Relaxed structures from a DFT study of a free-standing 3.07 nm thick (111) film of Al3Sc (Pm-3m); 13 atomic layers, with 3.5 O atoms/nm² adsorbed in an ordered layer on the top face

They can include metastable forms, forms that only their symmetry keeps from distorting, and reference structures, such as a clean host or a free molecule. Many lattices were held, and may come from another functional.

A film (39 Al, 1 O and 13 Sc atoms), relaxed in PBEsol:
53
Lattice="5.7793 0 0 2.8897 5.005 0 0 0 43.3" pbc="T T F"
Al 2.889 0.029 7.358
Al 1.464 2.496 7.353
Al 4.314 2.496 7.358
Sc 5.778 0.005 7.536
Al 1.471 0.857 9.802
Al 4.309 0.856 9.805
Al 2.889 3.311 9.803
Sc 5.779 3.344 9.886
Sc 2.886 1.676 12.213
Al 5.776 1.675 12.203
Al 4.328 4.18 12.202
Al 7.223 4.18 12.204
Al 2.884 0.007 14.564
Sc 5.774 0.009 14.578
Al 4.331 2.513 14.564
Al 7.217 2.513 14.565
Al 1.438 0.844 16.928
Al 4.327 0.844 16.927
Al 2.883 3.346 16.927
Sc 5.773 3.346 16.937
Sc 2.884 1.679 19.296
Al 5.774 1.679 19.294
Al 4.329 4.181 19.293
Al 7.218 4.181 19.293
Al 2.887 0.011 21.656
Sc 5.777 0.01 21.658
Al 4.331 2.512 21.656
Al 7.222 2.512 21.656
Al 1.447 0.843 24.018
Al 4.333 0.844 24.018
Al 2.891 3.343 24.018
Sc 5.78 3.345 24.018
Sc 2.894 1.674 26.378
Al 5.784 1.673 26.386
Al 4.338 4.178 26.386
Al 7.231 4.178 26.386
Sc 0.007 0.003 28.738
Al 2.897 0.005 28.75
Al 1.454 2.504 28.75
Al 4.34 2.504 28.75
Al 1.456 0.834 31.11
Al 4.346 0.835 31.111
Al 2.901 3.337 31.11
Sc 5.79 3.337 31.123
Sc 2.904 1.667 33.457
Al 5.793 1.69 33.513
Al 4.369 4.157 33.512
Al 7.217 4.157 33.514
Sc 2.906 5.003 35.786
Al 4.455 2.56 35.937
Al 7.141 2.557 35.941
Al 5.795 4.885 35.939
O 2.91 1.665 36.49

A film (39 Al, 1 O and 13 Sc atoms), relaxed in PBEsol:
53
Lattice="5.7793 0 0 2.8897 5.005 0 0 0 43.3" pbc="T T F"
Al 2.893 0.032 7.4
Al 1.468 2.501 7.4
Al 4.317 2.5 7.402
Sc 5.783 0.01 7.579
Al 1.477 0.86 9.847
Al 4.314 0.86 9.847
Al 2.896 3.317 9.847
Sc 5.786 3.347 9.93
Al 5.79 1.679 12.245
Al 4.344 4.184 12.245
Al 7.237 4.184 12.245
Sc 2.901 1.681 12.254
Sc 0.017 0.016 14.616
Al 2.907 0.013 14.602
Al 1.46 2.519 14.602
Al 4.354 2.52 14.603
Al 1.47 0.854 16.96
Al 4.36 0.854 16.959
Al 2.915 3.357 16.959
Sc 5.805 3.357 16.97
Sc 2.925 1.694 19.321
Al 5.814 1.695 19.319
Al 4.37 4.196 19.319
Al 7.258 4.196 19.318
Sc 0.042 0.029 21.674
Al 2.933 0.03 21.672
Al 1.488 2.533 21.672
Al 4.378 2.533 21.673
Al 1.498 0.869 24.027
Al 4.386 0.868 24.028
Al 2.941 3.37 24.028
Sc 5.83 3.37 24.024
Sc 2.948 1.705 26.381
Al 5.838 1.704 26.384
Al 4.392 4.208 26.383
Al 7.28 4.206 26.385
Sc 0.064 0.039 28.74
Al 2.954 0.04 28.741
Al 1.51 2.541 28.74
Al 4.398 2.541 28.736
Al 1.512 0.874 31.106
Al 4.4 0.875 31.107
Al 2.957 3.374 31.107
Sc 5.848 3.377 31.078
Al 7.277 4.202 33.42
Sc 2.959 1.709 33.473
Al 5.854 1.74 33.48
Al 4.433 4.199 33.481
Al 4.404 2.543 35.796
Sc 8.633 4.984 35.813
Al 2.796 0.009 36.026
Al 1.406 2.414 36.027
O 7.092 4.092 36.773

A film (39 Al, 1 O and 13 Sc atoms), relaxed in PBEsol:
53
Lattice="5.7793 0 0 2.8897 5.0051 0 0 0 43.3" pbc="T T F"
Al 2.885 0.031 7.37
Al 1.461 2.498 7.37
Al 4.311 2.499 7.375
Sc 5.774 0.007 7.549
Al 1.469 0.858 9.818
Al 4.305 0.856 9.819
Al 2.886 3.314 9.819
Sc 5.775 3.344 9.901
Sc 2.887 1.677 12.228
Al 5.777 1.675 12.22
Al 4.331 4.18 12.22
Al 7.223 4.18 12.219
Al 2.888 0.006 14.58
Sc 5.777 0.009 14.593
Al 4.335 2.513 14.581
Al 7.22 2.513 14.58
Al 1.443 0.843 16.943
Al 4.333 0.843 16.942
Al 2.888 3.346 16.942
Sc 5.777 3.345 16.953
Sc 2.885 1.676 19.309
Al 5.776 1.678 19.307
Al 4.333 4.178 19.307
Al 7.22 4.178 19.307
Al 2.883 0.007 21.667
Sc 5.772 0.006 21.667
Al 4.329 2.509 21.666
Al 7.218 2.508 21.667
Al 1.436 0.839 24.025
Al 4.324 0.84 24.027
Al 2.881 3.34 24.027
Sc 5.771 3.341 24.024
Sc 2.876 1.67 26.379
Al 5.766 1.67 26.386
Al 4.321 4.173 26.386
Al 7.21 4.172 26.388
Al 2.876 0.002 28.746
Sc 5.765 0.001 28.74
Al 4.322 2.505 28.738
Al 7.211 2.504 28.746
Al 1.425 0.832 31.105
Al 4.318 0.833 31.099
Al 2.872 3.338 31.099
Sc 5.757 3.333 31.101
Sc 2.867 1.665 33.416
Al 7.203 4.168 33.45
Al 5.765 1.69 33.513
Al 4.338 4.163 33.513
Sc 5.777 0.008 35.848
Al 4.3 2.492 35.776
Al 7.17 2.556 36.029
Al 5.79 4.946 36.029
O 1.54 0.899 36.812

A film (39 Al, 1 O and 13 Sc atoms), relaxed in r2SCAN:
53
Lattice="5.7793 0 0 2.8897 5.0051 0 0 0 43.3" pbc="T T F"
Al 2.887 0.036 7.359
Al 1.466 2.497 7.359
Al 4.306 2.496 7.357
Sc 5.775 0.008 7.52
Al 1.466 0.856 9.803
Al 4.305 0.857 9.803
Al 2.886 3.315 9.803
Sc 5.775 3.344 9.875
Sc 2.885 1.676 12.21
Al 5.775 1.673 12.207
Al 4.328 4.179 12.207
Al 7.222 4.179 12.207
Al 2.884 0.003 14.57
Sc 5.774 0.007 14.581
Al 4.332 2.511 14.57
Al 7.216 2.511 14.57
Al 1.439 0.84 16.934
Al 4.326 0.84 16.933
Al 2.882 3.341 16.933
Sc 5.772 3.342 16.941
Sc 2.881 1.673 19.299
Al 5.77 1.675 19.3
Al 4.327 4.175 19.3
Al 7.214 4.175 19.3
Al 2.88 0.004 21.662
Sc 5.769 0.004 21.662
Al 4.325 2.507 21.662
Al 7.214 2.506 21.662
Al 1.436 0.839 24.022
Al 4.324 0.84 24.023
Al 2.881 3.339 24.023
Sc 5.77 3.341 24.025
Sc 2.881 1.673 26.385
Al 5.77 1.673 26.389
Al 4.325 4.175 26.389
Al 7.213 4.174 26.39
Sc 5.772 0.005 28.75
Al 4.328 2.508 28.745
Al 2.882 0.006 28.754
Al 7.217 2.508 28.754
Al 1.432 0.836 31.115
Al 4.324 0.836 31.114
Al 2.877 3.341 31.114
Sc 5.763 3.337 31.12
Sc 2.871 1.668 33.443
Al 5.768 1.691 33.535
Al 4.34 4.165 33.535
Al 7.202 4.168 33.474
Al 4.313 2.5 35.792
Sc 5.77 0.004 35.879
Al 7.158 2.555 36.067
Al 5.783 4.937 36.067
O 1.558 0.909 36.829

A film (39 Al, 1 O and 13 Sc atoms), relaxed in PBEsol:
53
Lattice="5.7793 0 0 2.8897 5.0051 0 0 0 43.3" pbc="T T F"
Al 2.886 0.033 7.371
Al 1.46 2.5 7.371
Al 4.309 2.499 7.371
Sc 5.776 0.008 7.549
Al 1.468 0.857 9.816
Al 4.306 0.857 9.818
Al 2.887 3.314 9.816
Sc 5.777 3.345 9.899
Sc 2.887 1.676 12.225
Al 5.776 1.673 12.215
Al 4.33 4.18 12.215
Al 7.224 4.18 12.215
Al 2.887 0.004 14.574
Sc 5.777 0.008 14.588
Al 4.335 2.512 14.574
Al 7.22 2.512 14.575
Al 1.444 0.842 16.935
Al 4.333 0.842 16.936
Al 2.888 3.343 16.935
Sc 5.778 3.344 16.947
Sc 2.889 1.675 19.303
Al 5.779 1.676 19.3
Al 4.335 4.177 19.299
Al 7.223 4.177 19.3
Sc 0.003 0.005 21.662
Al 2.892 0.005 21.66
Al 4.337 2.508 21.66
Al 7.226 2.508 21.661
Al 1.45 0.839 24.022
Al 4.338 0.839 24.021
Al 2.894 3.34 24.022
Sc 5.784 3.34 24.018
Sc 2.896 1.671 26.379
Al 5.785 1.67 26.382
Al 4.344 4.172 26.383
Al 7.231 4.175 26.382
Sc 0.008 0.002 28.741
Al 2.897 0.002 28.741
Al 1.455 2.503 28.737
Al 4.342 2.505 28.741
Al 1.46 0.834 31.11
Al 4.348 0.833 31.108
Al 2.903 3.333 31.11
Sc 5.791 3.336 31.081
Al 4.371 4.156 33.425
Sc 2.909 1.663 33.475
Al 5.794 1.693 33.484
Al 7.216 4.156 33.484
Al 1.468 2.496 35.798
Sc 3.019 4.937 35.818
Al 4.468 2.366 36.029
Al 5.97 4.967 36.029
O 4.562 4.046 36.774

A film (39 Al, 1 O and 13 Sc atoms), relaxed in r2SCAN:
53
Lattice="5.7793 0 0 2.8897 5.0051 0 0 0 43.3" pbc="T T F"
Al 1.468 2.495 7.35
Al 2.889 0.036 7.352
Al 4.309 2.495 7.352
Sc 5.778 0.007 7.512
Al 1.47 0.856 9.795
Al 4.308 0.856 9.796
Al 2.889 3.313 9.795
Sc 5.779 3.343 9.868
Sc 2.89 1.675 12.202
Al 5.779 1.672 12.199
Al 4.333 4.178 12.2
Al 7.226 4.179 12.199
Al 2.891 0.002 14.563
Sc 5.78 0.006 14.574
Al 4.339 2.51 14.563
Al 7.222 2.51 14.563
Al 1.448 0.84 16.927
Al 4.336 0.84 16.927
Al 2.892 3.341 16.927
Sc 5.782 3.342 16.935
Sc 2.894 1.672 19.293
Al 5.784 1.674 19.295
Al 4.34 4.174 19.294
Al 7.227 4.174 19.295
Sc 0.007 0.002 21.658
Al 2.896 0.003 21.656
Al 1.451 2.505 21.657
Al 4.341 2.505 21.656
Al 1.453 0.836 24.019
Al 4.341 0.837 24.017
Al 2.898 3.338 24.019
Sc 5.787 3.338 24.018
Sc 2.898 1.67 26.383
Al 5.787 1.668 26.384
Al 4.345 4.171 26.388
Al 7.234 4.174 26.384
Al 2.894 0.005 28.749
Al 1.452 2.505 28.743
Al 4.337 2.506 28.749
Sc 0.005 0.003 28.751
Al 1.452 0.839 31.122
Al 4.343 0.836 31.125
Al 2.894 3.338 31.122
Sc 5.784 3.34 31.1
Al 4.349 4.169 33.431
Sc 2.9 1.669 33.504
Al 5.782 1.705 33.514
Al 7.199 4.16 33.514
Al 1.46 2.5 35.823
Sc 3.01 4.942 35.852
Al 4.462 2.366 36.086
Al 5.967 4.972 36.086
O 4.572 4.04 36.798
